MnFe2Pt (space group I4/mmm) / r²SCAN / electronic DOS at the Fermi energy: 0.62 per eV per atom
RuCu2O5 (space group P4mm), 99Ru Mössbauer parameters / r²SCAN+rVV10 / δIS (Ru, rel. to Ru metal): 0.36 mm/s / quadrupole coupling eQV_zz at the Ru site: 2.95 mm/s / EFG tensor eigenvalue Vzz for Ru: 38.0 ×10²¹ V/m² / EFG asymmetry parameter η at the Ru site: 0.00
LaIn5 (space group Immm) / r²SCAN (remark: metallic, and in good metals electrons carry most of the heat) / bulk/shear modulus ratio: 2.25 / compressional wave velocity: 3.32 km/s / shear-wave speed cs: 1.76 km/s / average acoustic velocity: 1.96 km/s / Debye temperature: 195 K / κ_min: 0.43 W/(m K)
Ga2Ti5As (space group Amm2) / r²SCAN / reflectance at 450 nm: 46 % / reflectance at 550 nm: 51 % / reflectance at 633 nm: 56 % / reflectance at 650 nm: 56 %
Co5V3 (space group Cmmm) / r²SCAN / net magnetization: 1.13 μB/atom
UNiCsS3 (space group Cmcm) / r²SCAN+rVV10 / average atomic basin volume of cesium from Bader analysis: 35.3 Å³ / average atomic basin volume of nickel from Bader analysis: 13.0 Å³ / average atomic basin volume of uranium from Bader analysis: 18.8 Å³ / average atomic basin volume of sulfur from Bader analysis: 27.8 Å³
Bi2La4TeSe (space group P2/m) / r²SCAN+rVV10 / bare plasma frequency ωpl: 3.29 eV / root mean square (RMS) electron velocity on the Fermi surface: 5.61 ×10⁵ m/s / resistivity–mean free path product (ρλ): 26.5 ×10⁻¹⁶ Ω m² / ħω_p,min: 3.10 eV / ħω_p (max): 3.42 eV / electrical resistivity times electron mean free path (ρ·λ) for transport along the best axis: 24.1 ×10⁻¹⁶ Ω m²
Cu3Au-type RhMn3 / r²SCAN / bulk modulus: 127 GPa